First-principles data

- half-Heusler LiZnAs in F-43m: PBEsol (remark: doubtful) static relative permittivity 18.2 [expt.: static permittivity 10 (zincblende)]
- In4N2AsSb in Pmm2: HSE06 formation energy 0.20 eV/atom
- ZnMgSe2 in #166, under biaxial strain of -3.6% in the (10-10) plane, other dimensions fixed: r2SCAN mean NN distance 2.600 angstrom, distance from zinc to the closest atom in its first coordination shell 2.583 angstrom, maximum first-shell Zn–neighbour separation r_max 2.664 angstrom
- chalcopyrite InCuSe2 in #122: r2SCAN (remark: doubtful) κL,c(300 K) 7.337 W/(m·K) [expt.: thermal conductivity 3.7 W/(m K) (chalcopyrite, 300 K)]
- TlBa2CsI6 in #146: PBEsol+D3 (remark: doubtful: it includes the strain energy of another functional's geometry) formation energy -1.91 eV/atom
- InCuTi2 in #123: HSE06 (remark: without LO-TO splitting) top zone-centre optical mode 264 cm^-1
- CuNi2Nb in #123: WC D(E) averaged from about 0.2 eV below to about 0.2 eV above EF 1.073 states/eV per atom, average Fermi velocity 2.670 10⁵ m/s
- Ru2BaKO6 in #47: PBEsol formation energy -1.56 eV/atom
- Bi2Ca4O in #139: LAK computed Eg^dir 1.344 eV
- Sr2Ga2O5 in C2/m: MS-PBEl (remark: doubtful: it includes the strain energy of another functional's geometry) formation energy -2.21 eV/atom
- Sn3TiS6Te2 in #156: HSE06+D3(BJ) softest optical mode frequency at q = 0 (negative if unstable) 20.85 cm^-1
- full-Heusler Co2MnGe, under biaxial strain of -4.5% in the (001) plane, other dimensions fixed: r2SCAN (remark: without LO-TO splitting) top zone-centre optical mode 334 cm^-1